Computed values

r²SCAN+rVV10 gives Ba2Mn2Sb2O [P63/mmc] an averaged Ba self-IFC of 75 N/m, an averaged Mn self-IFC of 112 N/m, an averaged Sb self-IFC of 90 N/m and an averaged O self-IFC of 131 N/m.

r2SCAN predicts that CoPS [Pbca] has an averaged Co self-IFC of 292 N/m, an averaged P self-IFC of 254 N/m and an averaged S self-IFC of 228 N/m.

r²SCAN+rVV10 gives elemental phosphorus (P) [P-3m1] an averaged P self-IFC of 189 N/m.

r2SCAN gives Ba3SrZn2W2O12 [R3m] an averaged Ba self-IFC of 120 N/m, an averaged Sr self-IFC of 64 N/m, an averaged Zn self-IFC of 114 N/m, an averaged W self-IFC of 612 N/m and an averaged O self-IFC of 188 N/m.

r²SCAN+rVV10 predicts that Sn<sub>2</sub>Zn<sub>2</sub>As<sub>3</sub>P [C2] has an averaged Zn self-IFC of 105 N/m, an averaged Sn self-IFC of 176 N/m, an averaged As self-IFC of 160 N/m and an averaged P self-IFC of 168 N/m.

r²SCAN+rVV10 gives CuCd2GaSe4 [I-42m] an averaged Cu self-IFC of 56 N/m, an averaged Cd self-IFC of 95 N/m, an averaged Ga self-IFC of 145 N/m and an averaged Se self-IFC of 133 N/m.

r²SCAN+U predicts that HfVO4 [C2/m] has an averaged Hf self-IFC of 410 N/m, an averaged V self-IFC of 427 N/m and an averaged O self-IFC of 233 N/m.

r2SCAN gives NbTaLi<sub>2</sub>O<sub>4</sub> [P-6m2] an averaged Li self-IFC of 49 N/m, an averaged Ta self-IFC of 571 N/m, an averaged Nb self-IFC of 554 N/m and an averaged O self-IFC of 219 N/m.

r2SCAN gives Zr2Ni21B6 [Fm-3m] an averaged Zr self-IFC of 180 N/m, an averaged Ni self-IFC of 175 N/m and an averaged B self-IFC of 161 N/m.

r2SCAN predicts that KCaBe<sub>2</sub>B<sub>2</sub>O<sub>6</sub>F [P-31c] has an averaged K self-IFC of 60 N/m, an averaged Ca self-IFC of 132 N/m, an averaged Be self-IFC of 263 N/m, an averaged B self-IFC of 646 N/m, an averaged O self-IFC of 364 N/m and an averaged F self-IFC of 112 N/m.

r²SCAN+U predicts that CrK<sub>2</sub>OF<sub>5</sub> [Cmcm] has an averaged K self-IFC of 35 N/m, an averaged Cr self-IFC of 677 N/m, an averaged O self-IFC of 281 N/m and an averaged F self-IFC of 127 N/m.

r²SCAN+rVV10 predicts that V<sub>2</sub>CuF<sub>12</sub> [P-1] has an averaged Cu self-IFC of 228 N/m, an averaged V self-IFC of 676 N/m and an averaged F self-IFC of 170 N/m.

r2SCAN gives Ni<sub>3</sub>Hf<sub>3</sub>As<sub>4</sub> [I-43d] an averaged Hf self-IFC of 138 N/m, an averaged Ni self-IFC of 182 N/m and an averaged As self-IFC of 166 N/m.

r2SCAN gives Ag<sub>2</sub>CaS<sub>2</sub> [P-3m1] an averaged Ag self-IFC of 40 N/m, an averaged Ca self-IFC of 72 N/m and an averaged S self-IFC of 90 N/m.

r²SCAN+rVV10 gives AgAlSiTe4 [I-4] an averaged Ag self-IFC of 52 N/m, an averaged Al self-IFC of 130 N/m, an averaged Si self-IFC of 182 N/m and an averaged Te self-IFC of 115 N/m.

r2SCAN gives SrBa<sub>2</sub>B<sub>6</sub>O<sub>12</sub> [R-3c] an averaged Ba self-IFC of 91 N/m, an averaged Sr self-IFC of 134 N/m, an averaged B self-IFC of 655 N/m and an averaged O self-IFC of 389 N/m.

r2SCAN predicts that CdCsAsO<sub>4</sub> [P2<sub>1</sub>/m] has an averaged Cs self-IFC of 36 N/m, an averaged Cd self-IFC of 125 N/m, an averaged As self-IFC of 769 N/m and an averaged O self-IFC of 230 N/m.

r2SCAN predicts that AgY<sub>3</sub>Ca<sub>3</sub>S<sub>8</sub> [R-3m] has an averaged Ag self-IFC of 9 N/m, an averaged Ca self-IFC of 82 N/m, an averaged Y self-IFC of 130 N/m and an averaged S self-IFC of 94 N/m.

r2SCAN predicts that YAuSn [P63mc] has an averaged Y self-IFC of 106 N/m, an averaged Au self-IFC of 86 N/m and an averaged Sn self-IFC of 128 N/m.

r2SCAN gives Cd2SnGeP4 [I-4] an averaged Cd self-IFC of 93 N/m, an averaged Sn self-IFC of 185 N/m, an averaged Ge self-IFC of 200 N/m and an averaged P self-IFC of 166 N/m.

r²SCAN+rVV10 predicts that ordered CdTe<sub>0.8</sub>S<sub>0.2</sub> [R3m] has an averaged Cd self-IFC of 80 N/m, an averaged Te self-IFC of 111 N/m and an averaged S self-IFC of 88 N/m.

r²SCAN+rVV10 predicts that HgNa<sub>4</sub>P<sub>2</sub> [R-3m] has an averaged Na self-IFC of 34 N/m, an averaged Hg self-IFC of 120 N/m and an averaged P self-IFC of 102 N/m.

r²SCAN+U gives NiMg<sub>31</sub>O<sub>32</sub> [Pm-3m] an averaged Mg self-IFC of 194 N/m, an averaged Ni self-IFC of 206 N/m and an averaged O self-IFC of 202 N/m.

r2SCAN predicts that RuSmSi [P4/nmm] has an averaged Sm self-IFC of 90 N/m, an averaged Ru self-IFC of 224 N/m and an averaged Si self-IFC of 161 N/m.

r2SCAN gives B27-titanium monoboride an averaged Ti self-IFC of 239 N/m and an averaged B self-IFC of 219 N/m.

r²SCAN+rVV10 predicts that ZnBa<sub>2</sub>Sb<sub>2</sub> [Ibam] has an averaged Ba self-IFC of 55 N/m, an averaged Zn self-IFC of 70 N/m and an averaged Sb self-IFC of 74 N/m.

r2SCAN predicts that Cu2ZnSiSeS3 [Cm] has an averaged Cu self-IFC of 69 N/m, an averaged Zn self-IFC of 96 N/m, an averaged Si self-IFC of 260 N/m, an averaged Se self-IFC of 162 N/m and an averaged S self-IFC of 172 N/m.

r²SCAN+rVV10 gives vacancy-ordered double perovskite Cs2PtCl6 [Fm-3m] an averaged Cs self-IFC of 33 N/m, an averaged Pt self-IFC of 422 N/m and an averaged Cl self-IFC of 92 N/m.

r2SCAN gives wolframite indium orthotantalate an averaged In self-IFC of 253 N/m, an averaged Ta self-IFC of 531 N/m and an averaged O self-IFC of 233 N/m.

r²SCAN+U+rVV10 gives monoclinic CoC<sub>2</sub>O<sub>4</sub>·2H<sub>2</sub>O an averaged Co self-IFC of 204 N/m, an averaged H self-IFC of 263 N/m, an averaged C self-IFC of 876 N/m and an averaged O self-IFC of 482 N/m.

r2SCAN gives HfCuSn [P63mc] an averaged Hf self-IFC of 136 N/m, an averaged Cu self-IFC of 85 N/m and an averaged Sn self-IFC of 162 N/m.

r²SCAN+rVV10 predicts that VBSe<sub>3</sub> [R-3] has an averaged V self-IFC of 124 N/m, an averaged B self-IFC of 217 N/m and an averaged Se self-IFC of 141 N/m.